ErAs (Fm-3m) by PBEsol (remark: not the ground state) => magnetic moment 1.38 μB per atom
orthorhombic Ni3Pt2Fe3 (#47), ε_biax = +1% in the (010) plane by PBE => magnetic moment 1.41 μB per atom
tetragonal CuCo (#129) by PBE => magnetic moment 0.79 μB per atom
Gd2AgGa2Al5 (P4mm) by PBE+U => magnetic moment 0.00 μB per atom
Co2PtPd (Pmmm), +0.75% biaxial strain in the (001) plane by LDA => magnetic moment 1.07 μB per atom
tetragonal RuTiSr2O6 (#123) by optB88-vdW => magnetic moment 0.07 μB per atom
L12 Ni3Mn (Pm-3m) by revPBE => magnetic moment 1.27 μB per atom; vs observed: saturation moment per atom 1.015 μB (ordered, annealed 3 weeks at 470 C, extrapolated to infinite field and 0 K, specific magnetization)
tetragonal PtCo6Mn (#123), ε_biax = +1.5% in the (100) plane by PBE => magnetic moment 1.43 μB per atom
rhombohedral GaAg4Mn2Si (#166) by TPSS => magnetic moment 1.03 μB per atom
MnIrCoNi5 (Pmmm) by PBEsol => magnetic moment 1.02 μB per atom
MnCoPt3Ni3 (P-4m2) by PBEsol => magnetic moment 0.04 μB per atom
monoclinic VInTe4 (#10), +2.25% biaxial strain in (001), no Poisson relaxation by PBE+D3(BJ) => magnetic moment 0.15 μB per atom
orthorhombic VAgF5 (#62) by PBE+U => magnetic moment 0.00 μB per atom
orthorhombic NiCo3Fe4 (#65), +1.5% [100]/[010] shear strain by PBEsol => magnetic moment 2.09 μB per atom
monoclinic TiWMoHfO8 (#6) by PBEsol => magnetic moment 0.14 μB per atom
monoclinic NbVO4 (#4) by r2SCAN => magnetic moment 0.33 μB per atom
orthorhombic CrCl2 (#34), ε_biax = -1.6% in the (001) plane by PBEsol => magnetic moment 0.00 μB per atom
hexagonal CuAgCo2 (#187) by optB88-vdW => magnetic moment 0.82 μB per atom
AlB2-type CrB2 (#191), at p = 4 GPa by RPBE => magnetic moment 0.51 μB per atom
monoclinic FeOCl (#13), -1.5% uniaxial strain parallel to [100] by HSE03 => magnetic moment 0.00 μB per atom
orthorhombic VNb3O8 (#65), uniaxially strained by +2.4% along [001], zero transverse strain by PBEsol => magnetic moment 0.28 μB per atom
tetragonal Ni3Co4Fe7 (#99), +1.5% [110]/[001] shear strain by PBEsol => magnetic moment 1.98 μB per atom
Na4V5O12 (P-3) by PBE+U => magnetic moment 0.24 μB per atom
Bi2MnTe4, ultrathin sheet by PBE => magnetic moment 0.71 μB per atom